Simulation summary

Sc2SbSe [P4/mmm], same cell size and shape as In2SbSe
functional: MS-B86bl
density of states within about 0.2 eV of the Fermi energy: 0.560 states/eV per atom
Fermi velocity averaged over the Fermi surface: 4.682 10⁵ m/s

rutile SnO2 [P42/mnm]
functional: QSGW
calculated lowest direct bandgap: 4.110 eV
experimental value: band gap = 3.7 eV (rutile, 0 K)

SbNbO4 [Cmc2_1], ε_biax = +1.6% in the (001) plane
functional: HSE06
lattice parameter a: 3.976 Å
unit cell dimension b: 14.94 Å
c lattice constant: 5.733 Å
volumetric mass density: 5.436 g/cm^3
mean NN distance: 1.943 Å
min. Sb–1NN distance: 2.003 Å
experimental value: unstrained SbNbO4 (stibiocolumbite, Pna21): density = 5.68 g/cm³

CsPH2 [Imm2]
functional: PBEsol
hole effective mass (harmonic mean over directions): 0.623 mₑ